With r²SCAN+DMFT at 600 K with a fixed double counting, paramagnetic, we obtain for Cr9CoB6 [I4/m] a paramagnet's gap by DMFT of 0.0 eV, a mass enhancement by DMFT of 1.30, an electronic heat capacity coefficient γ by DMFT, per formula unit of 38.3 mJ/(mol K²), a largest instantaneous local moment along one axis by DMFT of 1.91 μB and a paramagnet's largest lasting local moment along one axis by DMFT of 0.21 μB. Calculations on an Ag3NiF6(1 1 1) slab [P21/c] with r2SCAN yield a surface energy of 0.47 J/m².